First-principles data

We ran DFT (PBE) on a (001) film of WSi2 (approximately 8 Å thick, with Ge on the outermost Si sites) and found that its density of states N(E) averaged over approximately EF ± 0.2 eV is 0.577 states/eV per atom.